Calculated properties

1. rhombohedral Fe3Ni2P6TeO24 (space group #146): r2SCAN+U me* 2.20 m₀
2. V6Mo5Rh (space group Immm): r2SCAN real dielectric function ε1(633 nm) -6.5, imaginary part of the relative permittivity at 633 nm 31
3. C13H4F5N (space group P-1): r2SCAN+rVV10 average volume of carbon atoms by Bader partitioning 9.0 Å3, average volume of hydrogen atoms by Bader partitioning 6.0 Å3, average volume of nitrogen atoms by Bader partitioning 14.8 Å3, average volume of fluorine atoms by Bader partitioning 15.2 Å3
4. orthorhombic GaPdLaCa (space group #38): r2SCAN Ca 3d projected DOS at the Fermi level (states/eV per Ca atom) 0.45, La 5d projected DOS at the Fermi level (states/eV per La atom) 1.14, La 4f projected DOS at the Fermi level (states/eV per La atom) 0.13, Pd 4d projected DOS at the Fermi level (states/eV per Pd atom) 0.19, Ga 4s projected DOS at the Fermi level (states/eV per Ga atom) 0.030, Ga 4p projected DOS at the Fermi level (states/eV per Ga atom) 1.06
5. monoclinic BiRh2Zr2As (space group #6): r2SCAN 4d-projected electron count per Zr site in the occupied bands 2.9, centroid of the occupied Zr 4d PDOS (E_VBM = 0) -2.25 eV, 4d-projected electron count per Rh site in the occupied bands 8.4, centroid of the occupied Rh 4d PDOS (E_VBM = 0) -2.76 eV, 6s-projected electron count per Bi site in the occupied bands 1.6, centroid of the occupied Bi 6s PDOS (E_VBM = 0) -11.53 eV
6. tetragonal Sn3O4 (space group #135): r2SCAN modulus of rigidity 20.1 GPa, E 54.8 GPa, negative ratio of transverse to axial strain 0.36, calculated density 5.96 g cm⁻³, K 64.3 GPa, universal elastic anisotropy index 9.2
7. tetragonal CrBiGeO6 (space group #102): r2SCAN+U volume 11 Å3/atom
8. tetragonal PdCoSr2N (space group #123): HSE06 theoretical bandgap energy 0.0 eV
9. YInS3 (space group R-3): r2SCAN average volume of yttrium atoms by Bader partitioning 14.7 Å3, average volume of indium atoms by Bader partitioning 15.6 Å3, average volume of sulfur atoms by Bader partitioning 29.6 Å3
10. rhombohedral Zn17Gd2 (space group #166): r2SCAN real dielectric function ε1(633 nm) -0.01, imaginary part of the relative permittivity at 633 nm 28
11. trigonal PuTl6Br8 (space group #162): r2SCAN+U Vzz(Tl) 2.88 ×10²¹ V/m², electric field gradient asymmetry η at the thallium nucleus 0.46
12. orthorhombic SnGaYLa (space group #38): r2SCAN elastic stiffness constant C11 122 GPa, elastic stiffness constant C12 43.5 GPa, elastic stiffness constant C13 24.6 GPa, elastic stiffness constant C22 104 GPa, elastic stiffness constant C23 40.1 GPa, elastic stiffness constant C33 133 GPa
13. monoclinic Dy2Mo3O10(SeO3)2·H2O (space group #11): r2SCAN average QTAIM charge of Dy 2.33 e, average QTAIM charge of Mo 2.83 e, average QTAIM charge of H 0.63 e, average QTAIM charge of Se 2.13 e, average QTAIM charge of O -1.10 e
14. rhombohedral Sn3GaNa3S8 (space group #166): HSE06 theoretical bandgap energy 0.0 eV
15. beta-SiBr4: r2SCAN+rVV10 Vzz(Si) -0.06 ×10²¹ V/m², electric field gradient asymmetry η at the silicon nucleus 0.71
16. hexagonal Cs3B6H12Se4Br (space group #186): r2SCAN me* 2.10 m₀